{"compound": "solid C3H9B3Cl9N3Si3 (SMILES Cl[Si](Cl)(Cl)CB1NB(C[Si](Cl)(Cl)Cl)NB(C[Si](Cl)(Cl)Cl)N1)", "system": "crystal of discrete molecules packed in R3c, 2 f.u. in the primitive cell", "method": "rev-vdW-DF2", "remark": "this method missed its lab check on differences between like compounds; melting and decomposition are ignored; this functional's sublimation energies depend on the pseudopotentials", "log10 of the vapor pressure in Pa at 25 °C": -8.0, "log10 of the vapor pressure in Pa at 150 °C": -0.2, "log10 of the vapor pressure in Pa at 200 °C": 1.8, "log10 of the vapor pressure in Pa at 250 °C": 3.3, "sublimation temperature T_sub at a vapour pressure of 1 mmHg [K]": 484}